According to r2SCAN+U, PbCuCo₂F₈ (space group #65) has a nearest-neighbour bond length d(Cu–F) of 1.94 Å, a nearest-neighbour bond length d(Co–F) of 2.04 Å and a nearest-neighbour bond length d(Pb–F) of 2.40 Å.